| formula | case | theory | remark | result |
|---|---|---|---|---|
| W(110) (clean surface) | reaction W-[C4H11Si]* + MoCl5 → W-MoCl4* + [C4H11Si]Cl at a full inhibitor layer of butylsilane (bound by SiH3(nBu) → SiC4H11* + ½ H2; 4.7 per nm²), surface cell area 1.48 nm², p = 10 Pa | transition-state theory on optB88-vdW//r²SCAN+rVV10 | not checked against measurements; from a constrained structure, not a true saddle; the top is only an upper limit; the top may be a constrained point on the way into the layer; with estimated vibrations | log10 of the reaction probability per impingement at T = 400 °C -5.2 |
| hydroxylated monoclinic ZrO2(-111), with 4.5 bridging OH per nm² | reaction Mo(cht)(CO)3 → Mo(cht)(CO)2* + CO (Mo(cht)(CO)3 = tricarbonyl(cycloheptatriene)molybdenum), 1.33 nm² cell | rev-vdW-DF2//r²SCAN+rVV10 | r2SCAN+rVV10 missed its lab check on barriers; the saddle may be that of another motion | ETS relative to the separated reactants 1.09 eV |
| a-MoO₃ surface (4.1 OH nm⁻²) representing the native oxide of molybdenum | reaction [C4H9S]* + Ru(tmm)(CO)3 → [C4H9S]Ru(tmm)(CO)2* + CO (Ru(tmm)(CO)3 = tricarbonyl(trimethylenemethane)ruthenium) at a full inhibitor layer of butanethiol (bound by BuSH + OH* → C4H9S* + H2O; 4.1 per nm²), surface cell area 1.46 nm², p = 10 Pa | transition-state theory on HSE06-D3(BJ)//r²SCAN+rVV10 | not checked against measurements; from a constrained structure, not a true saddle; its electronic state is in doubt; one patch of a glass that a learned potential made; with estimated vibrations | log10 of net reaction events per site per second at 150 °C, disregarding competing reactions -23.7; log10 of net reaction events per site per second at 250 °C, disregarding competing reactions -19.1; log10 of net reaction events per site per second at 350 °C, disregarding competing reactions -16.0 |
| Mo(110) (clean surface) | reaction Mo(CO)6 → Mo(CO)5* + CO* at a full inhibitor layer of pyridine (bound by pyridine → C5H4N* + ½ H2; 4.6 per nm²), less one molecule per cell,, surface cell area 1.54 nm², p = 10 Pa | transition-state theory on rev-vdW-DF2//r²SCAN+rVV10 | not checked against measurements; from a constrained structure, not a true saddle; the rate leaves out the wait in a deeper state, so may be far too fast; the top may be a constrained point on the way into the layer; with estimated vibrations | Arrhenius Ea of the reaction from the adsorbed state at 250 °C 0.08 eV; log10 of the first-order rate constant for reaction of the adsorbed species, in s⁻¹, at 250 °C 8.6; lg(k_rev/s⁻¹), T = 250 °C -4.9; log10 of the reaction probability per impingement at T = 250 °C -5.6 |
| Cu(111) (clean surface) | (2,4-dimethylpentadienyl)(ethylcyclopentadienyl)ruthenium adsorbed on a full inhibitor layer of 3-hexyne (bound by hexyne → C6H9* + ½ H2; 2.7 per nm²), 1.48 nm² supercell | transition-state theory on r²SCAN+rVV10 | not checked against measurements; with estimated vibrations | log10 k_des (k_des in s⁻¹) for desorption of the intact molecule at 150 °C 12.5 |
| amorphous HfO₂ film surface with an areal OH density of 6.7/nm² | inhibitor layer of benzoic acid (bound by PhCOOH + OH* → C7H5O2* + H2O), 1.19 nm² supercell | rev-vdW-DF2//r²SCAN+rVV10 | r2SCAN+rVV10 missed its lab check on layers' densities and losses; one patch of a glass that a learned potential made | saturation packing density, limited by available sites or by a loss of over 1.0 eV in energy gain relative to the first molecule 5.0 molecules per nm² |
| amorphous SiO2 with 4.1 OH per nm² | reaction O-H* + HfCl4 → O-HfCl3* + HCl at a full inhibitor layer of phenylphosphonic acid (bound by PhPO3H2 + OH* → PC6H6O3* + H2O; 3.4 per nm²), less one molecule per cell,, 1.45 nm² cell | HSE06-D3(BJ)//r²SCAN+rVV10 | not checked against measurements; one patch of a glass that a learned potential made; the slab has a lower form | ETS relative to the separated reactants -0.34 eV; ETS − EIS, with the adsorbed state as initial state (IS) 1.68 eV; ETS(inhibited) − ETS(uninhibited), each at its best site 0.40 eV; reaction energy from the separated reactants to the adsorbed products -0.39 eV; overall energy change of reaction from isolated reactants to isolated products -0.68 eV |
| Ge(100)-(2×1), with one H on each dimer atom | reaction Ge-H* + MoCl5 → Ge-MoCl4* + HCl, 1.28 nm² cell | r²SCAN+rVV10 | this method missed its lab check on barriers | ETS relative to the separated reactants -0.35 eV |
| clean NiAl (110) facet | reaction Ru(EtCp)2 → C14H17Ru* + H* (by C-H scission; Ru(EtCp)2 = bis(ethylcyclopentadienyl)ruthenium) at a full inhibitor layer of butanethiol (bound by BuSH → C4H9S* + ½ H2; 6.5 per nm²), less one molecule per cell,, 0.92 nm² supercell | rev-vdW-DF2//r²SCAN+rVV10 | not checked against measurements; the reference layer relaxed to a lower form | reaction energy from the separated reactants to the adsorbed products 2.35 eV |
| amorphous Si₃N₄, surface groups: 4.3 NH₂/nm² + 4.3 NH/nm² | bis(cyclopentadienyl)nickel adsorbed, 1.16 nm² supercell | transition-state theory on HSE06-D3(BJ)//r²SCAN+rVV10 | not checked against measurements; one patch of a glass that a learned potential made; the slab has a lower form | Arrhenius E_des for intact molecular desorption at 250 °C 0.66 eV; log10 k_des (k_des in s⁻¹) for desorption of the intact molecule at 150 °C 8.4; log10 k_des (k_des in s⁻¹) for desorption of the intact molecule at 250 °C 10.0; log10 k_des (k_des in s⁻¹) for desorption of the intact molecule at 350 °C 11.0; log10 k_des (k_des in s⁻¹) for desorption of the intact molecule at 450 °C 11.7 |
| Co(0001) (clean surface) | reaction RuCpEt(CO)2 → C9H9O2Ru* + H* (by C-H scission; RuCpEt(CO)2 = dicarbonyl(cyclopentadienyl)(ethyl)ruthenium), 0.84 nm² supercell | r²SCAN+rVV10 | this method missed its lab check on barriers | ETS − EIS, with the adsorbed state as initial state (IS) 0.35 eV; ETS relative to the separated reactants -1.94 eV |
| hydrogen-terminated silicon (110) surface with one H atom on each topmost Si | reaction RuCp2 → Ru(C5H5)* + C5H5* (opening one of the surface's Si-Si bonds; RuCp2 = bis(cyclopentadienyl)ruthenium), surface cell area 1.25 nm², p = 10 Pa | transition-state theory on r²SCAN+rVV10 | this method missed its lab check on sticking probabilities; from a constrained structure, not a true saddle; with estimated vibrations | log₁₀ of the Arrhenius prefactor for the surface reaction starting from the adsorbed state, in s⁻¹, at 250 °C 13.2; log10 of the first-order rate constant for reaction of the adsorbed species, in s⁻¹, at 250 °C -18.2 |
| bare TiN(100) | reaction 4 PC8H18O3* → P2C16H34O5* + PC8H19O3* + PC8H17O3* + H2O* at a full inhibitor layer of octylphosphonic acid (bound by OctPO3H2 → PC8H18O3* + ½ H2; 5.0 per nm²), 1.78 nm² cell | transition-state theory on r²SCAN+rVV10 | this method missed its lab check on layers' densities and losses; a higher saddle may lie on the way; other bonds change too; the saddle may be that of another motion; with estimated vibrations | Arrhenius activation energy Ea,f of the forward step, T = 250 °C 2.08 eV; log10 of the forward Arrhenius prefactor in s⁻¹ at 250 °C 13.4; log10 of the first-order rate constant of the forward reaction in s⁻¹ at 250 °C -6.6; log10(r_fwd / s⁻¹) per site at 250 °C, reverse reaction neglected -6.6 |
| Ru(0001) (clean surface) | reaction [C2H5O]* + Ru(PhEt)(Et-chd) → [C2H5O]Ru(PhEt)* + Et-chd (Ru(PhEt)(Et-chd) = (1-ethyl-1,4-cyclohexadiene)(ethylbenzene)ruthenium) at a full inhibitor layer of ethanol (bound by EtOH → C2H5O* + ½ H2; 5.7 per nm²), less one molecule per cell,, surface cell area 1.57 nm², p = 10 Pa | transition-state theory on rev-vdW-DF2//r²SCAN+rVV10 | not checked against measurements; a spectator ligand has slipped on or left its metal; from a constrained structure, not a true saddle; the true top may be higher; with estimated vibrations | log10 of net reaction events per site per second at 350 °C, disregarding competing reactions -23.4 |
| H-terminated Si₀.₅Ge₀.₅(100)-(2×1) (one H per dimer atom) | reaction MoCl5 → MoCl5* (in which the surface's Si-Ge bond parts), surface cell area 1.22 nm², p = 10 Pa | transition-state theory on rev-vdW-DF2//r²SCAN+rVV10 | this method missed its lab check on sticking probabilities; a structure isn't fully relaxed; one random arrangement of the alloy; other bonds change too; the product can fall back, so it assumes a further step that takes 1 s; with estimated vibrations | log10 of net reaction events per site per second at 150 °C, disregarding competing reactions -11.3; log10 of net reaction events per site per second at 250 °C, disregarding competing reactions -11.7; log10 of net reaction events per site per second at 350 °C, disregarding competing reactions -11.9; log10 of net reaction events per site per second at 450 °C, disregarding competing reactions -12.1 |
| non-crystalline RuO₂ skin on Ru(0001) carrying 3.8 OH groups per nm² (native oxide of ruthenium, modelled) | dichlorobis(cyclopentadienyl)hafnium adsorbed, 1.57 nm² supercell | r²SCAN+rVV10 | includes a rearrangement of the surface; one patch of a glass that a learned potential made | shift in the slab cell's dipole moment caused by adsorption (positive end towards vacuum counted as positive) 0.41 e Å; change in work function upon adsorption -0.47 eV; ZPE correction to E_ads 0.02 eV; harmonic ΔS of adsorption at 250 °C and 1 bar -199 J/(mol K) |
| amorphous Al₂O₃ at an OH density of 7.2 per nm² with adsorbed Ru(chd)(CO)₂*, formed by loss of CO from Ru(chd)(CO)₃ | reaction Ru(chd)(CO)2* + H2 → Ru(chd)(CO)(H2)* + CO, 1.11 nm² supercell | r²SCAN+rVV10 | not checked against measurements; one patch of a glass that a learned potential made; the slab has a lower form | reaction energy from the separated reactants to the adsorbed products 1.17 eV; overall energy change of reaction from isolated reactants to isolated products 1.42 eV; E_des of the gaseous product 0.25 eV |
| pristine C54-TiSi₂(001) | H2 adsorbed on a full inhibitor layer of acetic acid (bound by AcOH → C2H3O2* + H*; 3.2 per nm²), 1.57 nm² supercell | rev-vdW-DF2//r²SCAN+rVV10 | r2SCAN+rVV10 missed its lab check on layers' densities and losses; the slab has a lower form | molecular ΔE_ads (negative for binding) -0.10 eV |
| Pt(111) (clean surface) | reaction C4H7O* → C4H6O + H* at a full inhibitor layer of butanal (bound by butanal → C4H7O* + ½ H2; 5.4 per nm²), 1.67 nm² supercell | transition-state theory on optB88-vdW//r²SCAN+rVV10 | r2SCAN+rVV10 missed its lab check on layers' densities and losses; the reference surface relaxed to a lower form | Arrhenius activation energy Ea,f of the forward step, T = 250 °C 1.01 eV; log10 of the first-order rate constant of the forward reaction in s⁻¹ at 250 °C 3.1; lg(k_rev/s⁻¹), T = 250 °C 7.1 |
| bare CoSi₂(111) with the surface stacking sequence Si/Co/Si | reaction [C4H9S]* + MoCl5 → Cl* + [C4H9S]MoCl4 at a full inhibitor layer of butanethiol (bound by BuSH → C4H9S* + H*; 3.6 per nm²), 1.10 nm² supercell | r²SCAN+rVV10 | - | atoms-in-molecules (AIM) charge of the reacting Si atom at the transition state 0.87 e; atoms-in-molecules (AIM) charge of the reacting S atom at the transition state -0.67 e; atoms-in-molecules (AIM) charge of the reacting Mo atom at the transition state 1.68 e; atoms-in-molecules (AIM) charge of the reacting Cl atom at the transition state -0.69 e |
| pristine Rh(111) compared to a-SiO₂ with a surface OH density of 4.1 per nm² | initial uptake of MoOCl4 with no inhibitor, precursor partial pressure 10 Pa | transition-state theory on optB88-vdW//r²SCAN+rVV10 (no better than guessing on published processes) | r2SCAN+rVV10 missed its lab check on sticking probabilities; first steps on ideal surfaces, not a film's selectivity; one patch of a glass that a learned potential made; the slab has a lower form; this approach missed its lab check on selectivity; uptake on Rh(111) may be too high | log10 of the Rh(111)/SiO₂ uptake rate ratio at 250 °C 1.1; log10 of the Rh(111)/SiO₂ uptake rate ratio at 400 °C 1.9; log10 of the Rh(111)/SiO₂ uptake rate ratio at 550 °C 2.4 |
| clean TiC (100) facet | MoOCl4 adsorbed, 1.21 nm² supercell | r²SCAN+rVV10 | not checked against measurements | molecular ΔE_ads (negative for binding) -3.86 eV |
| hydroxylated (0001) face of hexagonal wurtzite ZnO with OH in bridging positions at 5.6 groups per nm² | reaction O-H* + HfCp(NMe2)3 → O-Hf(C5H5)(NMe2)2* + HNMe2 (HfCp(NMe2)3 = (cyclopentadienyl)tris(dimethylamido)hafnium), 1.08 nm² supercell | r²SCAN+rVV10 | not checked against measurements; other bonds change too; the polar slab has an unscreened field | reaction energy from the separated reactants to the adsorbed products -2.72 eV; overall energy change of reaction from isolated reactants to isolated products -2.41 eV; E_des of the gaseous product 0.30 eV |
| amorphous WO3 with 4.1 OH per nm² (a model of tungsten's native oxide) | reaction Mo(cht)(CO)3 → Mo(cht)(CO)2* + CO (Mo(cht)(CO)3 = tricarbonyl(cycloheptatriene)molybdenum), 1.46 nm² cell | rev-vdW-DF2//r²SCAN+rVV10 | not checked against measurements; one patch of a glass that a learned potential made; the path was followed in a higher electronic state | reaction energy from the separated reactants to the adsorbed products 0.73 eV |